| formula | case | method | remark | mean pre-modification ICOHP of the unbroken back bonds to N for a lifted surface Zr atom that binds 6 added F [eV] | mean ICOHP after surface treatment for the intact zirconium–nitrogen back bonds of a lifted surface Zr attached to 6 added F [eV] |
|---|---|---|---|---|---|
| F-adsorbed ZrN(100) (θ = 19.1 F/nm², initially adsorbate-free surface) | 0.84 nm² slab cell | r2SCAN+rVV10 | a rebuilt layer, which a real surface needn't reach; from a provisional projection; the slab may be too thin | -3.57 | -3.65 |